Q: What does MACE-MPA-0 (machine-learned potential) give for a Ga-on-B substitution in Tl$_3$BO$_3$ (thallium(I) orthoborate) (space group No. 176) (substituted fraction x = 1/4)?
A: The energy of substitution is 2.51 eV.